Computed values

Compound, Space group, Case, Method, Remark, Net magnetic moment [μB/atom]
MoCoSr₂O₆, Fm-3m, at 2 GPa, PBEsol, doubtful, 0.30
Fe3Ni, Fm-3m, -, PBEsol, -, 2.11
MoFeBa₂Se₆, I4/m, at 4.5 GPa, r²SCAN+rVV10, -, 0.39
manganese phosphorus trisulfide, C2/m, +0.75% [010] uniaxial strain, r²SCAN+rVV10, -, 0.00
VInP₂Cl₂, Pm, (100) in-plane biaxial strain of -0.5%, LDA, -, 0.33
PdCoSi₂, Pmm2, lattice parameters set to CoNiSi₂ values, PBEsol, -, 0.06
AlPdRhFe, Pmmm, -, r²SCAN, not the ground state, 0.91
Ga₂NiTa, I4/mmm, lattice parameters set to TaNiAl₂ values, rev-vdW-DF2, -, 0.00